Simulation summary

| crystal | symmetry | system | functional | result |
|---|---|---|---|---|
| trigonal Y₂AlN₃ | No. 164 | at the lattice parameters of Sc₂AlN₃ | PBEsol | ⟨d_NN⟩ 2.142 angstrom; average distance from the Y site to its 6 nearest neighbors 2.242 angstrom |
| monoclinic La₄Ga₃Si₅ | No. 8 | at the lattice parameters of Sc₄Ga₃Si₅ | r2SCAN | ⟨d_NN⟩ 2.469 angstrom; avg. 1NN shell distance (La site) 3.031 angstrom |
| orthorhombic GaAlB₂P₄ | No. 38 | -3% (001) biaxial strain, out-of-plane dimension fixed | HSE06 | ⟨d_NN⟩ 2.067 angstrom; shortest P–X distance (X in the first shell) 1.999 angstrom; maximum distance from P to its first-shell neighbors 2.275 angstrom |
| triclinic RbLi₂BiBr₃Cl₃ | No. 1 | +1% (100) biaxial strain, out-of-plane dimension fixed | r2SCAN | ⟨d_NN⟩ 2.700 angstrom; shortest Rb–X distance (X in the first shell) 3.297 angstrom; maximum distance from Rb to its first-shell neighbors 3.617 angstrom |
| cubic ordered Mg₀.₇₅Cd₀.₂₅O | No. 215 | at the lattice parameters of Mg₃ZnO₄ | r2SCAN | ⟨d_NN⟩ 1.951 angstrom; average distance from the Cd site to its 4 nearest neighbors 2.128 angstrom |
| Sc4PAsBi2 | P2/m | +5.4% shear strain between [010] and [001] | r2SCAN | ⟨d_NN⟩ 2.751 angstrom; shortest P–X distance (X in the first shell) 2.679 angstrom; maximum distance from P to its first-shell neighbors 2.731 angstrom |
| tetragonal MoPt₂Zn | No. 123 | at the lattice parameters of MoRh₂Zn | r2SCAN | ⟨d_NN⟩ 2.626 angstrom; average distance from the Pt site to its 12 nearest neighbors 2.709 angstrom |
| C15 TiCo2 | Fd-3m | +3% biaxial strain in the (110) plane, other dimensions held | r2SCAN | ⟨d_NN⟩ 2.483 angstrom; shortest Ti–X distance (X in the first shell) 2.747 angstrom; maximum distance from Ti to its first-shell neighbors 2.922 angstrom |
| rhombohedral GaAl₆P₇ | No. 160 | at the lattice parameters of GaAl₆As₇ | r2SCAN | ⟨d_NN⟩ 2.457 angstrom; average distance from the P site to its 4 nearest neighbors 2.458 angstrom |
| trigonal TiV₂CN₂ | No. 156 | at the lattice parameters of TiW₂CN₂ | r2SCAN | ⟨d_NN⟩ 2.140 angstrom; average distance from the V site to its 6 nearest neighbors 2.143 angstrom |
| cubic LaCu₄In | No. 216 | +2% (001) biaxial strain, out-of-plane dimension fixed | r2SCAN | ⟨d_NN⟩ 2.745 angstrom; shortest La–X distance (X in the first shell) 3.083 angstrom; maximum distance from La to its first-shell neighbors 3.231 angstrom |
| tetragonal Cs₂ZnF₅ | No. 123 | +2% (001) biaxial strain, out-of-plane dimension fixed | r2SCAN | ⟨d_NN⟩ 2.229 angstrom; shortest Cs–X distance (X in the first shell) 3.134 angstrom; maximum distance from Cs to its first-shell neighbors 3.278 angstrom |
| orthorhombic MgYGaO₄ | No. 74 | at the lattice parameters of MgScGaO₄ | r2SCAN | ⟨d_NN⟩ 1.913 angstrom; average distance from the Y site to its 6 nearest neighbors 2.168 angstrom |
| ScAu2AgGa2 | P-3m1 | on the lattice of YAu2AgGa2 | r2SCAN | ⟨d_NN⟩ 2.725 angstrom; average distance from the Sc site to its 14 nearest neighbors 3.088 angstrom |
| cubic ScCo₃C | No. 221 | at the lattice parameters of ScRh₃C | r2SCAN | ⟨d_NN⟩ 2.206 angstrom; average distance from the Co site to its 2 nearest neighbors 2.037 angstrom |
| hexagonal InGaO₃ | - | sheared by +1.5% between the [0001] and [112̄0] axes | r2SCAN | ⟨d_NN⟩ 1.986 angstrom; shortest Ga–X distance (X in the first shell) 1.917 angstrom; maximum distance from Ga to its first-shell neighbors 1.958 angstrom |
| orthorhombic Sb2Se3 | Pnma | +2% uniaxial strain along [001], other dimensions held | HSE06+D3 | ⟨d_NN⟩ 2.616 angstrom; shortest Sb–X distance (X in the first shell) 2.578 angstrom; maximum distance from Sb to its first-shell neighbors 2.962 angstrom |
| cubic ScCuIn | No. 216 | at the lattice parameters of ScZnIn | r2SCAN | ⟨d_NN⟩ 2.747 angstrom; average distance from the Cu site to its 8 nearest neighbors 2.747 angstrom |
| orthorhombic Y₂PdNiAl₄ | No. 38 | at the lattice parameters of Y₂PdAuAl₄ | r2SCAN | ⟨d_NN⟩ 2.591 angstrom; average distance from the Ni site to its 9 nearest neighbors 2.728 angstrom |
| rhombohedral In₅Ga₂As₃Bi₄ | No. 160 | at the lattice parameters of In₅Ga₂As₃Sb₄ | r2SCAN | ⟨d_NN⟩ 2.654 angstrom; average distance from the Bi site to its 4 nearest neighbors 2.783 angstrom |
| trigonal CsPbGaCl₆ | No. 149 | at the lattice parameters of CsPbInCl₆ | r2SCAN | ⟨d_NN⟩ 2.590 angstrom; average distance from the Ga site to its 6 nearest neighbors 2.398 angstrom |
| BaScIn2 | P4/mmm | on the lattice of BaYIn2 | r2SCAN | ⟨d_NN⟩ 3.278 angstrom; average distance from the Sc site to its 8 nearest neighbors 3.208 angstrom |
| tetragonal ZnAg₃Zr₄Bi₄ | No. 107 | at the lattice parameters of Mg₃ZnZr₄Bi₄ | r2SCAN | ⟨d_NN⟩ 3.022 angstrom; average distance from the Ag site to its 9 nearest neighbors 3.082 angstrom |
| orthorhombic Ga₅PAsSb₃ | No. 44 | at the lattice parameters of Al₅PAsSb₃ | r2SCAN | ⟨d_NN⟩ 2.554 angstrom; average distance from the Ga site to its 4 nearest neighbors 2.572 angstrom |
| GaNbO4 | I-4m2 | on the lattice of AlNbO4 | r2SCAN | ⟨d_NN⟩ 1.939 angstrom; average distance from the Ga site to its 6 nearest neighbors 1.959 angstrom |
| rhombohedral Na₂MnSnCl₆ | No. 146 | at the lattice parameters of Na₂MnSnBr₆ | HSE06 | ⟨d_NN⟩ 2.652 angstrom; average distance from the Cl site to its 4 nearest neighbors 2.946 angstrom |
| orthorhombic germanium selenide | - | +1% [010] uniaxial strain, lateral dimensions fixed | r2SCAN+rVV10 | ⟨d_NN⟩ 2.553 angstrom; shortest Se–X distance (X in the first shell) 2.553 angstrom; maximum distance from Se to its first-shell neighbors 2.571 angstrom |
| Sc2HfSe4 | Cmmm | on the lattice of Sc2HfS4 | r2SCAN | ⟨d_NN⟩ 2.589 angstrom; avg. 1NN shell distance (Se site) 2.613 angstrom |
| cubic barium aluminum niobate | No. 225 | +3% [111] uniaxial strain, lateral dimensions fixed | r2SCAN | ⟨d_NN⟩ 2.168 angstrom; shortest Al–X distance (X in the first shell) 2.001 angstrom; maximum distance from Al to its first-shell neighbors 2.001 angstrom |
| Mg2CdN2 | I4/mmm | on the lattice of Mg2ZnN2 | r2SCAN | ⟨d_NN⟩ 1.967 angstrom; average distance from the Cd site to its 2 nearest neighbors 1.953 angstrom |
| In3P2As | P-3m1 | +1% uniaxial strain along [0001], other dimensions held | r2SCAN | ⟨d_NN⟩ 2.765 angstrom; shortest P–X distance (X in the first shell) 2.741 angstrom; maximum distance from P to its first-shell neighbors 2.774 angstrom |
| tetragonal rutile tin dioxide | - | +3.6% (110) biaxial strain, out-of-plane dimension fixed | r2SCAN | ⟨d_NN⟩ 2.102 angstrom; shortest O–X distance (X in the first shell) 2.076 angstrom; maximum distance from O to its first-shell neighbors 2.147 angstrom |